Calculated properties

At the r2SCAN level, B₄MoTi₃ in Pm, #6 shows a reflectance at a wavelength of 450 nm of 48 %, a reflectance at a wavelength of 550 nm of 50 %, a reflectance at a wavelength of 633 nm of 52 % and a reflectance at a wavelength of 650 nm of 52 %.
According to r²SCAN+U, cubic perovskite strontium ferrate(IV) in Pm-3m, #221 has a mean atoms-in-molecules (AIM) basin volume for Sr of 15.0 Å³, a mean atoms-in-molecules (AIM) basin volume for Fe of 6.7 Å³ and a mean atoms-in-molecules (AIM) basin volume for O of 11.8 Å³.
At the r2SCAN level, CaCoSi₂ in Cmcm, #63 shows a bandwidth of hyperbolic dispersion of 0.00 eV and an average interband contribution to Im(ε) in the 800–2500 nm range of 22.
At the r²SCAN+U level, Ag₃Co₄O₁₂Sr in Im-3, #204 shows an Im ε_inter at ħω = 3 eV of 9.7 and an Im ε_inter at ħω = 5 eV of 3.4.
According to r2SCAN, Co₂PdPt₃ in P4/mmm, #123 has a log-log slope of magnetic moment versus volume of 0.39 and an inverse volume compressibility of 227 GPa.
According to r2SCAN, LuUCu4Si4 in P4/mmm has a 5f orbital population per U atom (occupied states) of 2.9, a centre of gravity of the occupied U 5f states with respect to the Fermi energy of -0.61 eV, a 3d orbital population per Cu atom (occupied states) of 9.7, a centre of gravity of the occupied Cu 3d states with respect to the Fermi energy of -3.99 eV, a 3p orbital population per Si atom (occupied states) of 3.1 and a centre of gravity of the occupied Si 3p states with respect to the Fermi energy of -3.80 eV.
According to r2SCAN, C₅Cl₂La₄ in C2/m, #12 has a plasma energy ħω_p of 2.71 eV, a √⟨v_F²⟩ of 4.00 ×10⁵ m/s, a ρ0λ product of 29.9 ×10⁻¹⁶ Ω m², an ωp,min of 2.16 eV, a maximum plasma energy ħω_p of 2.95 eV and a ρλ product along the best axis of 25.5 ×10⁻¹⁶ Ω m².
According to r2SCAN, C₂Cl₅Pr₄ in Immm, #71 has a 5d orbital population per Pr atom (occupied states) of 1.8, a centre of gravity of the occupied Pr 5d states with respect to the Fermi energy of -3.59 eV, a 2p orbital population per C atom (occupied states) of 3.1, a centre of gravity of the occupied C 2p states with respect to the Fermi energy of -4.00 eV, a 3p orbital population per Cl atom (occupied states) of 5.4 and a centre of gravity of the occupied Cl 3p states with respect to the Fermi energy of -5.95 eV.